Simulation summary

Task: estimate the r²SCAN+rVV10 result for phosphorus substituting for selenium (PSe) in Ge4SeS3 in P-1 (atomically ordered alloy).
Answer: Bader charge on P for defect charge state q = 0 -0.70 e and Bader charge on P for defect charge state q = -1 -0.81 e

Q: What does r2SCAN meta-GGA give for phosphorus substituting for oxygen (PO) in MgZnO2 in Pmc2_1 (chemically ordered alloy, host site 2a with 2 Mg/2 Zn coordination, d_avg = 1.98 Å) (remark: this charge state isn't settled)?
A: The Bader charge on P for defect charge state q = +1 is -0.37 e.